Calculated properties

- Rb2SeBr4 in I4/mmm, -1% biaxial strain in the (110) plane: SG4 strain energy 0.505 meV/atom, half-trace of the in-plane stress tensor (compression negative) -0.174 GPa
- HgCdZn2Te4 in P-4m2: rev-vdW-DF2 computed E$_{g}$^dir 0.314 eV